DFT results

r²SCAN+rVV10 shifted to the HSE06 gap gives K4La3PrS8 [R-3m] an ordinary-ray index of refraction at a wavelength of 589 nm of 2.30 and a refractive index for 589 nm light polarised parallel to the c-axis of 2.15.
r²SCAN gives Y2CoGa4Ge2 [I4/mmm] a plasma frequency of 3.47 eV, a Fermi velocity vF (rms) of 6.05 ×10⁵ m/s, an interconnect figure of merit ρλ of 25.4 ×10⁻¹⁶ Ω m², a minimum plasma frequency of 2.11 eV, an ωp,max of 3.98 eV and a ρλ product along the best axis of 19.2 ×10⁻¹⁶ Ω m².
r²SCAN gives Mg2Pd6Cu [P42/mnm] a Pd 4d partial density of states at the Fermi level per eV per Pd atom of 0.17 and a Cu 3d partial density of states at the Fermi level per eV per Cu atom of 0.093.
r²SCAN+rVV10 predicts that BaMgPd [Cmcm] has a plasma frequency of 3.31 eV, a Fermi velocity vF (rms) of 4.67 ×10⁵ m/s, an interconnect figure of merit ρλ of 23.4 ×10⁻¹⁶ Ω m², a minimum plasma frequency of 2.69 eV, an ωp,max of 3.65 eV and a ρλ product along the best axis of 19.3 ×10⁻¹⁶ Ω m².
HSE predicts that Na2CdMoF8 [C2/m] has a computed Eg^dir of 2.42 eV.
r²SCAN+U predicts that gillespite (BaFeSi4O10) has a local magnetic moment on Fe of 3.45 Bohr magnetons.
r²SCAN+rVV10 gives Ba2InGaS5 [Cmc21] a band-gap shift per unit pressure of -1.5 meV/GPa, a computed bandgap volume deformation potential αV of 0.07 eV, a computed V(∂Eg^dir/∂V) of -0.35 eV and a modulus of hydrostatic compression of 48.0 GPa.
r²SCAN predicts that MgHf3Ir4 [R-3m] has a plasma frequency of 4.96 eV, a Fermi velocity vF (rms) of 4.82 ×10⁵ m/s, an interconnect figure of merit ρλ of 11.0 ×10⁻¹⁶ Ω m², a minimum plasma frequency of 4.75 eV, an ωp,max of 5.06 eV and a ρλ product along the best axis of 10.7 ×10⁻¹⁶ Ω m².
r²SCAN+rVV10 predicts that AcIBr2 [Cmcm] has an energy spacing of the two uppermost valence bands of 0.13 eV.
r²SCAN gives Zr3Ta2Ga3 [P63/mcm] a R(450 nm) of 48 %, a R(550 nm) of 56 %, a R(633 nm) of 56 % and a R(650 nm) of 55 %.
r²SCAN predicts that Sr11Os4O24 [C2/c] has an E(VB) − E(VB−1) in the spin channel of the valence-band maximum of 0.00 eV.
HSE gives Ca2PtGeSi2 [Fmmm] a computed band-gap energy of 0.00 eV.
r²SCAN+U shifted to the HSE06 gap gives Li4NiRuO6 [C2] a computed absorption onset relative to the band gap of 0.13 eV, a direct absorption onset at α = 10 μm⁻¹ of 2.59 eV, an absorption coefficient at 589 nm from direct transitions of 0.00 per μm and an ideal PCE at 0.5 μm absorber thickness (direct transitions only) of 10.8 %.
r²SCAN predicts that HfSbS [C2/m] has an atomic volume of 23.6 Å³/atom.
HSE gives CsNa2BSe3 [Pmmn] a computed band-gap energy of 2.87 eV.
r²SCAN+U gives Ba2CuIrO6 [I4/mmm] a ΔEf of -1.88 eV/atom.